DFT results

Task: estimate the r²SCAN result for Sc3InGa2N6 (Cm).
Answer: average distance d_avg from Sc to the 6 nearest atoms 2.232 Å